First-principles data

- AlN, (21-30) slab: r2SCAN surface energy 2.53 J/m²
- FeCoB (Ima2): r2SCAN shear modulus 145 GPa, Young's modulus 367 GPa
- V3B4 (Immm): r2SCAN magnetic moment 0.00 μB per atom
- Ga4TiO8 (C2/m): HSE06 volume 11.2 Å³ per atom
- BeAl2SiN4 (Pmn21), (110) slab: r2SCAN surface energy 2.15 J/m²
- NaLi2BP2O8 (P-1): the RPA on formation and cohesion (on r2SCAN's orbitals) cohesive energy by the RPA 5.10 eV per atom, formation energy by the RPA -2.54 eV per atom
- NaBa3SbO6 (R-3c): r2SCAN density 5.94 g/cm³, energy above competing phases -104 meV/atom, cohesive energy 4.96 eV/atom
- CuBeGaSe3 (Cm): r2SCAN+rVV10 calculated band gap 1.07 eV
- BaMg2Bi2 (P-3m1): HSE06 calculated band gap 1.06 eV
- stannite CuZn2GaS4, (110) slab: r2SCAN surface energy 0.56 J/m²
- Ti3GeN2 (P63/mmc): PBEsol volume 11.4 Å³ per atom
- Cd2SnSe4 (Imma), start: HSE06: G₀W₀@HSE06 with spin-orbit coupling margin of the class by G0W0 0.96 eV, inversion energy by G0W0 (negative if inverted) 0.96 eV